First-principles data

Formula	Symmetry	Functional	Compression modulus [GPa]
OsV	Pm-3m	r2SCAN	296